DFT results

* Cr4ZnGaC2 in P63/mmc, double counting: fixed, bands: pbesol, kelvin: 600: PBEsol+DMFT at 600 K with a fixed double counting smaller of the magnetic-ion shares of the valence and conduction band edge states in DMFT, taken as 0 when no gap exists or a wide band sets it 0.00 %